DFT results

| crystal | symmetry | case | functional | calculated smallest direct gap [eV] | strain energy per atom [meV per atom] | longitudinal stress in uniaxial tension (+) or compression (−) [GPa] |
|---|---|---|---|---|---|---|
| VGaO4 | Cmcm, #63 | -0.75% uniaxial deformation along [100] | HSE06 | 4.965 | 0.463 | -1.629 |